ZrTiSi2 (space group Amm2)
functional: RPA@r²SCAN
energy of mixing from ZrSi and TiSi in the Cmcm structure: 35.97 meV/atom